Computed values

tetragonal Y2RuCo [P4/mmm], Rh_{Co} center, 1 in every 8 substituted
functional: r2SCAN
remark: doubtful: the cells may be in different spin or electronic states, so their differences needn't come from the stated change
substitution energy: -3.35 eV

tetragonal NaAlPo2 [I4/mcm]
functional: mBEEF
mean electron mass: 0.24 electron masses